Compound & Symmetry & Case & Theory & Remark & Result \\
\hline
GdNi2 & Fd-3m & neutral Gd vacancy, 24-atom cell & DFT-PBEsol & - & mean outward relaxation of the nearest neighbours around the defect -0.067 Å; maximum change in position of a host atom 0.570 Å \\
tetragonal TlCuS & P4/nmm & freestanding sheet, layer number N = 1 & HSEsol & - & electron affinity (EA) 2.27 eV \\
triclinic Ag$_4$ZnCdSi$_2$S$_4$Se$_4$ & P1 & - & DFT-HSE06 & - & theoretical band gap 1.79 eV \\
hexagonal CrRh$_3$ & P-6m2 & (11-20) face, 5.3 Å thick film & DFT-PBEsol & - & density of states within about 0.2 eV of the Fermi energy 1.601 states/eV per atom \\
MgPb2SSe2 & P3m1 & (11-20) surface, 4.1 Å film & sX-LDA & - & electron affinity (EA) 3.13 eV \\
monoclinic Sr$_2$Pt$_2$Al$_3$GaSi$_2$ & C2 & - & DFT (LDA) & - & density of states within about 0.4 eV of the Fermi energy 0.366 states/eV per atom \\
Rh3Cu & P-6m2 & (11-20) surface, 4.0 Å film & HSE12 & - & theoretical band gap 0.00 eV \\
tetragonal CrPd$_2$Au & P4/mmm & V$_{Cr}^{×}$, 32-atom host supercell, chemical potentials taken from the elemental phases & DFT-PBEsol & - & defect formation enthalpy ΔH$_f$ 1.08 eV \\
AgIn$_5$ & - & (010) slab, approx. thickness 13 Å, Cd instead of the outermost In & DFT (LDA) & doubtful & density of states within about 0.2 eV of the Fermi energy 0.394 states/eV per atom \\
orthorhombic W$_3$TaMo$_2$Al$_2$ & Pmm2 & - & DFT (LDA) & - & volume 15.2 Å^3/atom \\
tetragonal EuFe$_2$Si$_2$ & I4/mmm & Hf$_{Eu}$, 1 out of 5 & DFT-PBEsol & doubtful & lattice parameter along the a axis 3.903 Å; lattice parameter c 9.569 Å; mean distance between the dopant and its 16 nearest neighbours 3.043 Å; ΔV/V (per-atom volumes) -3.129 % \\
cubic Mn$_{13}$Si$_3$ & Pm-3m & - & DFT-PBEsol & - & density of states within about 0.4 eV of the Fermi energy 1.112 states/eV per atom; spin polarization near E$_F$ 33.72 %; maximum site-projected spin moment 2.082 μB \\
monoclinic Sc$_6$ZnSe$_5$ & C2/m & (010) face, 5.7 Å thick film & HISS & doubtful: it includes the strain energy of another functional's geometry & surface energy per unit area 0.94 J/m2 \\
monoclinic Ba$_2$ZnSn & P2$_1$/m & (010) face, 12.0 Å thick film & PET-OMat-S (machine-learned potential) & - & surface energy per unit area 0.44 J/m2 \\
monoclinic Fe$_5$Ga & C2/m & (100) face, 3.4 Å thick film & DFT-r2SCAN & - & surface energy per unit area 2.42 J/m2 \\
orthorhombic H$_6$CoN$_2$Cl$_2$ & Imma & - & MS-PBEl & - & theoretical largest spacing between adjacent energy levels near the Fermi level 1.027 eV; theoretical ε(lowest unoccupied) − ε(highest occupied) 1.027 eV \\
hexagonal Ti$_5$P$_3$ & P6$_3$/mcm & Ti$_{P}^{×}$, supercell of 32 atoms, under phosphorus-rich conditions & DFT-r2SCAN & - & defect formation enthalpy ΔH$_f$ 5.71 eV \\
orthorhombic CaRh$_2$B$_2$ & Fddd & - & MACE-MPA-0 (machine-learned potential) & - & formation energy per atom -0.62 eV/atom \\
tetragonal CaSnS$_2$ & P4/mmm & - & PBEsol+D3(BJ) & - & modulus of rigidity (Hill average) 34.66 GPa; modulus of elasticity (Hill average) 88.61 GPa; C$_{11}$ 117.5 GPa; C$_{12}$ 67.10 GPa; C$_{13}$ 15.21 GPa; C$_{33}$ 170.0 GPa \\
BaCoO2 & P3121 & (10-10) surface, 6.6 Å film & DFT-r2SCAN & - & surface energy per unit area 0.73 J/m2 \\
rhombohedral Ba$_2$Pd$_6$AlSb & R-3m & (11-20) face, 10.3 Å thick film & DFT-r2SCAN & doubtful: the cell's symmetry or starting geometry may have kept it from a lower structure & separation of the film's two opposite outermost atomic planes 9.219 Å \\
tetragonal Sc$_2$In$_3$ & P4/m & V$_{In}^{×}$ (next to 8 In and 4 Sc), periodic cell with 30 atoms & DFT-PBEsol & - & density of states within about 0.4 eV of the Fermi energy 0.708 states/eV per atom \\
monoclinic Zn$_3$Mo$_2$O$_9$ & P2$_1$/m & P$_{O}$ (site 5 of 7), 1 out of 36 & r2SCAN+D3(BJ) & - & substitution energy E$_{sub}$ 5.29 eV \\
hexagonal ZrMn$_6$AlSn$_5$ & P-6m2 & Sb$_{Sn}$ (site 2 of 4), 20% Sb substitution & DFT-PBEsol & - & net spin magnetization integrated over the cell 12.53 μB; maximum site-projected spin moment 2.237 μB \\